DFT results

Q: What does r2SCAN meta-GGA give for ordered Hf0.5Zr0.5Zn2 (space group Immm)?
A: The 11 component of the elastic stiffness tensor in Voigt notation is 231 GPa, the 12 component of the elastic stiffness tensor in Voigt notation is 82.3 GPa, the 13 component of the elastic stiffness tensor in Voigt notation is 56.5 GPa, the 22 component of the elastic stiffness tensor in Voigt notation is 173 GPa, the 23 component of the elastic stiffness tensor in Voigt notation is 79.0 GPa and the 33 component of the elastic stiffness tensor in Voigt notation is 233 GPa.

Q: What does r2SCAN meta-GGA give for Ca5Pd6In (space group Immm)?
A: The formation energy per atom is -0.66 eV atom⁻¹.

Task: estimate the r2SCAN meta-GGA result for Sr2Pd6ZnB (space group R-3m).
Answer: ε1 at 633 nm -0.71 and imaginary part of the dielectric function at 633 nm 24

Task: estimate the r2SCAN meta-GGA result for Sc2Ru2Ga (space group P4/mbm).
Answer: Sc 3d partial density of states at the Fermi level per eV per Sc atom 0.33, Ru 4d partial density of states at the Fermi level per eV per Ru atom 0.31, Ga 4s partial density of states at the Fermi level per eV per Ga atom 0.013 and Ga 4p partial density of states at the Fermi level per eV per Ga atom 0.25

Task: estimate the r2SCAN meta-GGA result for CaIr2Ge2 (space group P4/nmm).
Answer: Ca 3d partial density of states at the Fermi level per eV per Ca atom 0.29, Ir 5d partial density of states at the Fermi level per eV per Ir atom 0.39, Ge 4s partial density of states at the Fermi level per eV per Ge atom 0.048 and Ge 4p partial density of states at the Fermi level per eV per Ge atom 0.32

Q: What does r2SCAN meta-GGA give for Mo2Fe3Si (space group P63/mmc)?
A: The absorption cross section per particle volume (C_abs/V) for a small sphere immersed in water, 400 to 700 nm is 10 μm²/μm³ and the absorption cross section per particle volume (C_abs/V) for a small sphere immersed in water, 700 to 1350 nm is 3.6 μm²/μm³.

Q: What does r2SCAN meta-GGA give for Sr2LaAl2O7 (space group I4/mmm)?
A: The electronic DOS at the Fermi energy is 0.46 per eV per atom.

Q: What does r2SCAN meta-GGA give for YAu4Sb (space group F-43m)?
A: The reflectivity (450 nm) is 56 %, the reflectivity (550 nm) is 62 %, the reflectivity (633 nm) is 59 % and the reflectivity (650 nm) is 57 %.

Q: What does r2SCAN shifted to the HSE06 gap give for Li2EuGeO2S2 (space group C2)?
A: The refractive index at 589 nm in a direction 10° from the a axis is 2.05, the refractive index n along [010] at λ = 589 nm is 2.11 and the refractive index at 589 nm nearly normal to the ab plane is 2.13.

Task: estimate the r2SCAN meta-GGA result for La2SiBC (space group P21/m).
Answer: absorption cross section per particle volume (C_abs/V) for a small sphere immersed in water, 400 to 700 nm 17 μm²/μm³ and absorption cross section per particle volume (C_abs/V) for a small sphere immersed in water, 700 to 1350 nm 7.4 μm²/μm³

Task: estimate the r2SCAN+U result for Bi2MnCrO6 (space group P1).
Answer: 24 component of the elastic stiffness tensor in Voigt notation -24.5 GPa, 25 component of the elastic stiffness tensor in Voigt notation 1.9 GPa, 26 component of the elastic stiffness tensor in Voigt notation -3.7 GPa, 34 component of the elastic stiffness tensor in Voigt notation -22.9 GPa, 35 component of the elastic stiffness tensor in Voigt notation -7.1 GPa and 36 component of the elastic stiffness tensor in Voigt notation -0.9 GPa

Q: What does r2SCAN meta-GGA give for ordered V2W0.5Mo2.5 (space group P4/mmm)?
A: The density of states at the Fermi level with spin-orbit coupling is 0.55 per eV per atom.

Q: What does r2SCAN+rVV10 give for aluminium thiophosphate (AlPS4) (space group P222)?
A: The mh* along a is 1.2 m_0, the hole effective mass along b is 1.9 m_0 and the c-axis hole effective mass is 4.7 m_0.

Task: estimate the r2SCAN+rVV10 result for SeOCl2 (space group P21/c).
Answer: conduction-band density-of-states effective mass 1.8 m_0, Nc at 300 K 6.2e+19 cm^-3, gap to the next-higher conduction band 0.00 eV, valence-band hole effective mass 5.7 m_0, density of states effective mass of holes 12 m_0 and effective density of states in the valence band at 300 K 1.1e+21 cm^-3

Q: What does r2SCAN meta-GGA give for Cr3FeRh12 (space group P4/mmm)?
A: The atomic volume is 13.5 A^3/atom.

Task: estimate the r2SCAN meta-GGA result for Mo2RhPt6 (space group C2/m).
Answer: Mo 4d partial density of states at the Fermi level per eV per Mo atom 1.02, Rh 4d partial density of states at the Fermi level per eV per Rh atom 1.20 and Pt 5d partial density of states at the Fermi level per eV per Pt atom 0.48